At the GGA-PBEsol level, ordered Sn0.75Si0.25O2 [Immm] shows a bulk modulus of 205 GPa.